HgGa2Br8 [C2/m] / DFT-HSE06 / calculated least direct gap 3.22 eV / calculated band gap with spin-orbit coupling 3.12 eV / calculated least direct gap with spin-orbit coupling 3.14 eV
Pt₃AgZn₄ [Pmmm, #47] / DFT-r2SCAN / calculated band gap with spin-orbit coupling 0.00 eV
Sc6Co5Al [Immm] / DFT-r2SCAN / electrons per atom (filled shells, Sc 3d) 2.0 / band centre from the Fermi level (filled shells, Sc 3d) -1.71 eV / electrons per atom (filled shells, Co 3d) 7.8 / band centre from the Fermi level (filled shells, Co 3d) -1.85 eV / electrons per atom (filled shells, Al 3p) 2.8 / band centre from the Fermi level (filled shells, Al 3p) -2.13 eV
Y₈PtAs₃Se₄ [R3̄m, #166] / DFT-r2SCAN / energy of formation -1.89 eV/atom
C₄H₁₀CaN₂O₁₀ [C2/c, #15] / r2SCAN+rVV10 / mean Bader basin volume (Ca) 11.7 Å³ / mean Bader basin volume (C) 6.8 Å³ / mean Bader basin volume (O) 15.2 Å³ / mean Bader basin volume (N) 5.5 Å³ / mean Bader basin volume (H) 4.2 Å³
ZrTi₂Sb₃ [Pmc2₁, #26] / DFT-r2SCAN / states at Fermi level with spin-orbit coupling 0.39 per eV per atom
Pt₂CoGa [P4/mmm, #123] / DFT-r2SCAN / net moment 0.00 μB/atom
KLiAg2Cl4 [I222] / r2SCAN+rVV10 shifted to the HSE06 gap / refractive index at long wavelengths 1.83 / electronic permittivity 3.34 / refractive index at 589 nm 1.87 / birefringence at long wavelengths 0.093 / birefringence at 589 nm 0.102 / Abbe number 26
MnTi₄(PO₄)₆ [R3̄, #148] / r2SCAN+U / hole mass (in the ab plane) 8.0 m_e / hole mass (along c) 2.5 m_e
Ba₃ScPu₂O₉ [P3m1, #156] / r2SCAN+U / field gradient Vzz (Sc) 0.36 ×10²¹ V/m² / field gradient's asymmetry (Sc) 0.00 / quadrupole coupling size (Sc) 1.93 MHz / highest NQR line (Sc) 0.414 MHz
C₄H₄N₄Cl₂ [P2₁/c, #14] / r2SCAN+rVV10 shifted to the HSE06 gap / refractive index at 589 nm (at 10° from a) 1.72 / refractive index at 589 nm (at 33° from c) 2.00 / refractive index at 589 nm (along b) 2.31
Ca2Pd3CuGe4 [P-4m2] / DFT-r2SCAN / width of hyperbolic range 0.00 eV / mean interband ε2 from 800 to 2500 nm 35
Ta₁₄NbMo [Cmmm, #65] / DFT-r2SCAN / elastic constant (C44) 63.0 GPa / elastic constant (C55) 70.0 GPa / elastic constant (C66) 65.6 GPa
wurtzite NH₄F / r2SCAN+rVV10 / calculated band gap 6.45 eV
VMoO₅ [P1, #1] / r2SCAN+U+rVV10 / electron density of states mass 3.5 m_e / effective density of conduction states at 300 K 1.6e+20 per cm³ / distance to the next conduction band of its spin 0.12 eV / distance to the conduction bottom of the other spin 0.14 eV / hole mass 17 m_e / hole density of states mass 9.4 m_e
LaSc₂Se₄ [Cmcm, #63] / DFT-r2SCAN / quadrupole coupling size (Sc) 3.76 MHz / highest NQR line (Sc) 0.804 MHz